Calculated properties

Ga DB (N_3 back-bonds) with added Cl, SiO$_2$ on polar GaN, near-interface, Ga-face GaN(0001)/SiO$_2$, interface no. 1, 0.6 Å on the GaN side by HSE06 (remark: one site in one model; the passivant doesn't stay bonded at the defect; the defect moves or rebonds away from this site) -> net spin moment (charge state 0) 0.00 μB, length of the Cl atom's shortest bond, to Ga (charge state 0) 2.262 Å, intrinsic atomic orbital (IAO) charge of the Cl atom (charge state 0) -0.15 e
N adatom on a freestanding GaSe monolayer by HSE06 (remark: the same atoms are lower as another defect; such sites, shapes and spins missed their lab check) -> net spin moment (charge +1) 2 μB, distance from the N atom to its nearest neighbour, Se (charge +1) 1.70 Å, Bader charge of the N atom (charge +1) -0.94 e, net spin moment (charge 0) 1 μB, distance from the N atom to its nearest neighbour, Se (charge 0) 1.78 Å, height of the N atom above the sheet's outer atomic plane (charge 0) 0.27 Å